Simulation summary

Q: What does DFT (PBEsol) give for W3Mo5 in No. 123?
A: The calculated bandgap is 0.00 eV.

Q: What does HISS give for Nb2GaB in No. 8?
A: The calculated bandgap is 0.00 eV.

Q: What does HSE06 hybrid DFT give for NbMo in No. 221?
A: The calculated bandgap is 0.00 eV.

Task: estimate the PBEsol+DMFT result for Co8SnGe in C2/m.
Answer: calculated bandgap 0.00 eV

Task: estimate the M06-SX result for BAl4N2As3 in No. 119.
Answer: calculated bandgap 0.00 eV

Task: estimate the M06-SX result for ZrTaPt in No. 129.
Answer: calculated bandgap 0.00 eV

Task: estimate the WC result for NaCaSeCl in No. 160 (using the NaSrSeCl cell parameters).
Answer: calculated bandgap 2.61 eV

Task: estimate the DFT (PBEsol) result for Ba2MnZn2As2O2 in I4/mmm (+1% biaxial strain in the (001) plane).
Answer: calculated bandgap 0.00 eV